Calculated properties

| compound | symmetry | case | theory | remark | (+1/0) thermodynamic transition level above the valence band edge [eV] | pressure coefficient of the energy separation from the VBM up to the (+1/0) level [meV/GPa] | pressure coefficient of the depth of the (+1/0) charge transition level below the conduction band edge [meV/GPa] |
|---|---|---|---|---|---|---|---|
| wurtzite AlN | P6_3mc | N_i–Y_Al center, in its lowest form at each charge | r²SCAN | not checked against measurements | 1.27 | -5 | 47 |